DFT results

Crystal  System  Method  Remark  Threshold defect concentration (10% decrease in lattice thermal conductivity κ_lat, 300 K) [per cm³]  Threshold defect concentration (50% decrease in lattice thermal conductivity κ_lat, 300 K) [per cm³]
4H-SiC  H interstitial (H_i), 4H polytype, +1 charge state, free-carrier scattering neglected, directionally averaged  PBEsol (partly with r2SCAN force constants) + T-matrix and Boltzmann transport  the same calculation in r2SCAN missed its lab check on dopants that give free carriers; the defect's scattering is probably a little low; rough, as an atom is too loosely held to be harmonic; rough, as it relaxed to another structure than r2SCAN's; that move may be an artifact of one k-point; rough, as its distortion may be an artifact of one k-point  1.6e+19  3.6e+20